First-principles data

Pb₃SnS₄ (Cmmm, No. 65) / AM05 (remark: doubtful: it includes the strain energy of another functional's geometry) / E_rel (reference: C2/m ordering, 42% unlike pairs) 0.468 meV/atom
In3AlSb4 (P2/m) / PET-MAD-S 1.6 (machine-learned potential) (remark: doubtful) / E_rel (reference: C2/m ordering, 42% unlike pairs) 2.117 meV/atom